Computed values

1. SrHOCl (P63mc), +0.75% biaxial strain in the (11-20) plane: DFT-HSE06 lattice parameter a 4.178 angstrom, lattice constant c 10.11 angstrom, density 3.065 g/cm^3, mean nearest-neighbour distance 1.821 angstrom, min. H–1NN distance 0.966 angstrom, distance from H to its farthest first-shell neighbor 0.966 angstrom